Q: What does r2SCAN+D3(BJ) give for C7H5IO2 in P21?
A: The lattice constant b is 5.865 Å, the lattice constant c is 14.70 Å, the density is 2.344 g/cm³, the mean distance to the nearest neighbour is 1.199 Å, the β of the conventional cell is 91.91 ° and the longest distance from H to its first shell of neighbours is 1.086 Å.

Q: What does r2SCAN+D3(BJ) give for Hf2S3Se in Fmm2 (pressurized to 12 GPa) (remark: doubtful)?
A: The lattice constant b is 8.682 Å.